Simulation summary

With DFT (PBEsol), we obtain for LaS₂ (space group Pnma) a calculated largest spacing between adjacent energy levels near the Fermi level of 0.416 eV and a calculated highest occupied to lowest unoccupied eigenvalue gap of 0.416 eV. Calculations on a neutral Mg vacancy in ordered MgIn₀.₅Al₁.₅O₄ (space group C2/m) (cell size N_atoms = 28) with DFT (r2SCAN) yield a calculated largest spacing between adjacent energy levels near the Fermi level of 3.168 eV and a calculated highest occupied to lowest unoccupied eigenvalue gap of 0.411 eV.